{"formula": "the reaction Co(iPr-amd)2* → Co(CH3CH(CH2)NC(CH3)NCH(CH3)CH3)(iPr-amd)* + H* on Co/Si-terminated CoSi(100) precovered with 10.2 H per nm²", "case": "1.56 nm² cell, iPr-amd: N,N'-diisopropylacetamidinate", "xc": "r²SCAN+rVV10//rev-vdW-DF2", "remark": "the same calculation in rev-vdW-DF2 missed its lab check on clean surfaces' barriers; the energy of spin polarization is rev-vdW-DF2's; the slab's lower magnetic state isn't used; may be bound too weakly, as this method favours another spin", "energy of the transition state relative to the gas-phase reactant [eV]": -1.10}
{"formula": "NH₂/H-terminated AlN(10-10) (one NH₂ on each surface Al, one H on each surface N)", "case": "loss peak (mostly the symmetric N-H stretch of weakly hydrogen-bonded NH2 bonded to Al) in the infrared difference spectrum (after less before, reacting groups only, field normal to the surface, 20 cm-1 line width) of the step N-H* + N-Hf(NH2)3* → (N)2Hf(NH2)2* + NH3 (earlier: HfCl4 binds at N-H and loses Cl as HCl, then NH3 replaces the grafted group's Cl with NH2, releasing HCl (three times)), computational cell 0.9 nm² in area", "xc": "r²SCAN+rVV10", "remark": "the product may have lower forms", "harmonic wavenumber [cm-1]": 3462}
{"formula": "rutile TiO2 with 1 Y for Ti and 1 Cl for O in 16 formula units", "case": "lowest arrangement found, stress-free, space group Cm", "xc": "r²SCAN+rVV10", "remark": "not checked against measurements; the rutile cell can't hold a distortion that may lower it", "effective coordination number of Y": 5.9, "largest displacement of Y from its ideal site [Å]": 0.17, "largest displacement of O from its ideal site [Å]": 0.33, "largest displacement of Cl from its ideal site [Å]": 0.10}
{"formula": "protonolysis channel of the gas-phase RuF₅ + CH₃CH(CH₃)OH reaction leading to Ru(CH₃CH(CH₃)O)F₄ + HF", "xc": "transition-state theory with Eckart tunneling on PW6B95-D3(BJ)//ωB97X-D3(BJ)", "remark": "the same calculation in ωB97M-V missed its lab check on rates; in ωB97M-V at 300 °C it's limited by collisions, so only an upper bound; overstated, as the saddle lies below the reactants", "log10 of the rate constant in cm³ molecule⁻¹ s⁻¹ (100 °C, high-pressure limit)": -9.5, "log10 of the rate constant in cm³ molecule⁻¹ s⁻¹ (200 °C, high-pressure limit)": -9.4, "log10 of the rate constant in cm³ molecule⁻¹ s⁻¹ (300 °C, high-pressure limit)": -9.4, "log10 of the rate constant in cm³ molecule⁻¹ s⁻¹ (400 °C, high-pressure limit)": -9.4}
{"formula": "P on Se's site in free-standing monolayer WSe2 (2H) under 4% biaxial tension", "xc": "hybrid DFT (HSE06)", "remark": "such sites, shapes and spins missed their lab check", "net spin moment (charge -1) [μB]": 0.0, "distance from the P atom to its nearest neighbour, W (charge -1) [Å]": 2.46, "Bader charge of the P atom (charge -1) [e]": -0.64}
{"formula": "Re adatom on Cu(110)", "xc": "r²SCAN+rVV10", "remark": "this method missed its lab check on barriers; the adatom is metastable, as it's lower once it enters or rearranges the surface; functionals disagree on its spin", "hopping diffusion barrier in the second easiest direction [eV]": 1.601, "barrier for exchange with a surface atom [eV]": 0.103}
{"formula": "amorphous In-Ga-Zn-O (In:Ga:Zn = 3:1:1)", "case": "O atom (of a hydroxyl; neighbours In at 2.27 Å (which has 5 O), In at 2.28 Å (5 O), In at 2.29 Å (6 O); H at 0.967 Å; 0.97 Å from the defect) at interstitial H (charge +1; as a hydroxyl; nearest metals In at 2.5 Å, Ga at 2.6 Å, In at 2.7 Å, In at 2.7 Å and In at 2.7 Å), smeared by 1 eV, energy axis anchored to the peak position measured for ZnO", "xc": "r²SCAN with a full core hole", "remark": "such values missed their lab check; a learned potential made the glass", "onset of the O K-edge absorption (where the cross-section reaches 0.25 Mb) [eV]": 532.99, "centroid of the O K-edge absorption (over 528 to 548 eV) [eV]": 539.24, "peak energy of the O K-edge absorption (1st of 3 peaks) [eV]": 534.8, "peak energy of the O K-edge absorption (2nd of 3 peaks) [eV]": 538.8, "peak energy of the O K-edge absorption (3rd of 3 peaks) [eV]": 542.7}
{"formula": "bixbyite In₂O₃", "case": "interstitial fluorine atom, spin state with total moment 1 μB for defect charge 0 and 0 μB for defect charge -1", "xc": "HISS", "remark": "such values missed their lab check", "relaxation energy (charge -1, from the geometry of charge 0) [eV]": 1.78}
{"formula": "gaseous Ti(NH3)", "case": "name: amminetitanium", "xc": "binary-encounter-Bethe (BEB) theory on G0W0 levels//ωB97X-D3(BJ)", "remark": "not checked against measurements", "peak total electron-impact ionization cross section [Å²]": 10.2, "electron energy at the peak of the ionization cross section [eV]": 50}
{"formula": "non-crystalline In-Ga oxide of metal composition In:Ga = 1:2", "case": "defect-free quenched configuration #4", "xc": "HSE06 ΔSCF on r²SCAN geometries", "remark": "such values missed their lab check; a learned potential made the glass", "change in the mean binding-energy difference O 1s less In 3d (relative to crystalline In2O3) [eV]": 0.12, "change in the mean binding-energy difference O 1s less Ga 2p (relative to crystalline β-Ga2O3) [eV]": -0.29}
{"formula": "transition state of the gas-phase ligand metathesis of ScBr₃ with SiF₄ yielding ScBr₂F and SiBrF₃", "case": "singlet pathway", "xc": "ωB97X-D3(BJ)", "Sc-Br distance (breaking bond) [Å]": 2.55, "Sc-Br Mayer bond order (breaking bond)": 0.66, "Si-F distance (breaking bond) [Å]": 1.76, "Si-F Mayer bond order (breaking bond)": 0.70, "Sc-F distance (forming bond) [Å]": 2.04, "Sc-F Mayer bond order (forming bond)": 0.34}
{"formula": "InGaZnO₄ (R3m) with [Ce_Ga] = 7.7×10²⁰ cm⁻³ (6.25% of all Ga sites)", "case": "gallium and zinc occupying different crystal layers, neutral dopant superlattice, r2SCAN cell parameters of the undoped host, SOC excluded", "xc": "TASK on r²SCAN geometries", "remark": "not checked against measurements; its carriers are neither clearly free nor bound", "magnetic moment per dopant [μB]": 0.86, "magnetic moment on Ce [μB]": 0.64, "magnetic moment on Ce's neighbors [μB]": -0.05}
{"formula": "non-crystalline SiO₂ bearing 4.1 surface OH groups per nm²", "case": "reaction (O)2Zr(NMe2)2* + H2O → (O)2Zr(NMe2)(OH)* + HNMe2 (co-reactant's ligand exchange; following O-H* + Zr(NMe2)4 → O-Zr(NMe2)3* + HNMe2 and then O-H* + O-Zr(NMe2)3* → (O)2Zr(NMe2)2* + HNMe2; the grafted Zr is bonded to two O and one OH of the surface), simulation box cross-sectional area: 1.45 nm2", "xc": "r²SCAN+rVV10", "remark": "one patch of a glass that a learned potential made", "highest occupied level of the slab (before the step, relative to vacuum) [eV]": -5.49, "lowest unoccupied level of the slab (before the step, relative to vacuum) [eV]": -1.26, "change in the cell's outward dipole (at the transition state, from the surface before the step) [e Å]": -0.34}
{"formula": "the aqueous cleavage of the Ge-O bond of GeF3-OSi(OH)3 (a cluster model of a silicate of Ge) by H2O2 (keeping its O-O bond)", "case": "3 further explicit waters, etchant at 1 mol/L, associative path", "xc": "PBE0-D3(BJ)/SMD//B3LYP-D4", "remark": "this method missed its lab check", "Gibbs energy of the fourth transition state relative to the separated reactants (Ge-O breaks, 25 °C) [kJ/mol]": 8.7, "Gibbs energy of the product complex relative to the separated reactants (25 °C) [kJ/mol]": -4.7}
{"formula": "4H-CSi", "sg": "P6₃mc, no. 186", "case": "phosphorus-magnesium pair (P(C)–Mg(Si)), 4H polytype, charge 0, spin 1/2, on the quasi-cubic site of C and the quasi-cubic site of Si, about Cs symmetry, nucleus: Si with 3 C at 1.86 to 1.88 Å and 1 P at 2.15 Å, 5.21 Å from the atom with the most spin", "xc": "PBEsol on HSE06 geometries", "remark": "the isotropic part lacks core polarization", "isotropic ²⁹Si hyperfine coupling a [MHz]": -2.99, "axial ²⁹Si hyperfine coupling b (A∥ = a + 2b) [MHz]": -2.13}
{"formula": "aqueous conversion of [Si(C9H6NO)(OH)4]⁻ (trigonal bipyramidal, singlet, ligand bound by 1 phenolic O) to [SiO(C9H6NO)(OH)2]⁻ (tetrahedral, singlet, ligand bound by 1 phenolic O)", "case": "balanced by liquid water; ligand, in any protonation state: 8-hydroxyquinolinate", "xc": "r²SCAN-D4/SMD//B3LYP-D4 with no outer waters", "remark": "not checked against measurements", "standard Gibbs energy change at 25 °C [kJ/mol]": -0.2}
{"formula": "NbN", "sg": "P-6m2", "case": "F trapped at a vacancy of Nb, F next to 2 Nb and 4 N, including the vacancy's formation, F taken from F2 gas, removed Nb referred to the pure element", "xc": "DFT (r2SCAN)", "remark": "not checked against measurements", "solution energy (without zero-point energy) [eV]": 1.35, "solution energy (with zero-point energy) [eV]": 1.41}
{"formula": "CH₃CH₂OH(ads) → CH₃CHOH(ads) + H(ads) on Mo(110) at an O precoverage of 10.7 nm⁻²", "case": "slab area 1.12 × 10⁻¹⁴ cm² per cell", "xc": "rev-vdW-DF2", "remark": "this method missed its lab check on clean surfaces' barriers; the layer has a lower arrangement that the search missed; any barrier to entering the layer is left out", "energy of the transition state relative to the gas-phase reactant [eV]": 0.04}
{"formula": "the aqueous cleavage of the Ge-Ge bond of GeH3-GeH3 (a cluster model of germanium) by NH2O⁻", "case": "3 further explicit waters, etchant at 1 mol/L, direct path with no adduct", "xc": "ωB97M-V/SMD//B3LYP-D4", "remark": "this method missed its lab check; the vibrations don't confirm a saddle", "Gibbs energy of the first transition state relative to the separated reactants (Ge-O forms and Ge-Ge breaks, 25 °C) [kJ/mol]": 83.1}
{"formula": "non-crystalline Ta₂O₅ carrying 4.7 OH per nm² of surface", "case": "surface O atom (bonded to Ta, and to Ta of the adsorbate; 2.1 Å below the adsorbate-free surface's top heavy atom) beside the adsorbed product of the step O-H* + O-Ta(NtBu)(NEt2)2* → (O)2Ta(NtBu)(NEt2)* + HNEt2 (earlier: Ta(NtBu)(NEt2)3 binds at O-H and loses NEt2 as HNEt2), adsorption density 0.79 nm⁻²", "xc": "PBEsol ΔSCF on r²SCAN+rVV10 geometries", "remark": "its lab check passed, but had no case like this; one small patch, and a learned potential made the glass; the surface is metastable, as it has a lower form; the product may have lower forms", "core-level O 1s binding energy (from the vacuum level of the adsorbate-free surface, calibrated to one measured line) [eV]": 534.57, "core-level O 1s binding-energy shift (relative to the substrate's own line) [eV]": -0.78}
{"formula": "diamond (C)", "case": "substitutional niobium dopant, charge -1, spin 1, about Td symmetry, nucleus: Nb with 12 C at 1.90 to 2.59 Å, part of the defect and with the most spin", "xc": "DD-PBE0 on HSE06 geometries", "remark": "transition-metal guests' couplings missed their lab check; the orbital term is left out, and may be large", "axial ⁹³Nb hyperfine coupling b (A∥ = a + 2b) [MHz]": 0.00}
{"formula": "monoclinic HfO2", "sg": "P21/c", "case": "W on Hf's site next to a vacancy of O, charge 0, spin 1, on the O site with 4 Hf at a mean 2.20 Å, about C1 symmetry", "xc": "DD-PBE0 on HSE06 geometries", "net spin on all the Hf atoms [electrons]": 0.01, "net spin on all the O atoms [electrons]": 0.40, "net spin on all the W atoms [electrons]": 1.59}
{"formula": "glassy WO₃", "case": "reaction W-O + H2 → W-H + H-O of one molecule with one W-O bond, at one 1.7 Å bond picked for a low product, with the attacked W bonded to 4 O, and the leaving O to 1 W", "xc": "PBE0-D3(BJ) on r²SCAN+rVV10 geometries", "remark": "barely checked against measurements; a learned potential made the glass; its cells are open ones, with large voids; probably about 0.2 eV too low, to judge by coupled cluster on molecules; the search is unsure in glasses with a metal; reducing the cations instead may be far more favourable; the attacked bond doesn't fully break", "transition-state energy (relative to the free gas and the empty glass) [eV]": 1.28, "activation barrier (from the molecule's lowest state beside the bond) [eV]": 1.40}
{"formula": "γ-InSe (R3m) with Si on 6.25% of the In sites (1.1×10²¹ cm⁻³)", "case": "bulk layered crystal, periodic array of neutral dopants, site beside 3 Se and 1 In (in its layer's upper half, along z), at the undoped r2SCAN+rVV10 lattice, site symmetry 3m, no spin-orbit coupling", "xc": "HSE06 on r²SCAN+rVV10 geometries", "remark": "this method missed its lab check; another form is close in energy, and other methods may prefer it", "theoretical change in the band gap on doping (between the host-like band edges) [eV]": -0.342}